Simulation summary

HSE06 hybrid DFT gives the (1 0 0) face of KNaGdTaO₅ [#129] (film 5.6 angstroms in thickness) (remark: doubtful: it includes the strain energy of another functional's geometry) a surface formation energy of 0.76 J/m².
r²SCAN+rVV10 gives the neutral V_Co defect (site 1 of 3) in Co₇Pd [#187] (Co-rich environment, 24 atoms per supercell) (remark: doubtful: it includes the strain energy of another functional's geometry) a formation energy E_f of 2.00 eV.
PBEsol+SOC predicts that CoRuNi₂Si₂ [#31] has a net spin moment of 0.18 μB per atom.
optPBE-vdW gives the (1 0 0) face of NbVO₅ [#129] (film 16.9 angstroms in thickness) a computed Eg (direct) of 1.812 eV.